Computed values

Within LAK on r2SCAN geometries, a Zn atom (bonded to 4 O; 3.26 Å from the defect) at interstitial H (charge -1; as H on metal; nearest metals In at 1.7 Å, Ga at 2.7 Å, Zn at 3.0 Å, Zn at 3.3 Å and Ga at 3.5 Å) in a-InGaZnO4 (low density, 5.24 g/cc) (remark: such values missed their lab check; a learned potential made the glass; usually not the lowest form at this charge) is found to have a QCC C_Q for Zn-67 of 20.8 MHz.